DFT results

Task: estimate the r2SCAN+SOC result for Ta3Si5Ge (space group C2).
Answer: formation energy -0.40 eV/atom

Task: estimate the r2SCAN result for WNb2Ge2Si4 (space group C2/m).
Answer: formation energy -0.29 eV/atom

Task: estimate the OFR2 result for ScPtCuAl (space group F-43m) (remark: doubtful: it includes the strain energy of another functional's geometry).
Answer: formation energy -0.81 eV/atom

Task: estimate the HSE06 result for Sr6IrO (space group P-31m).
Answer: formation energy -0.62 eV/atom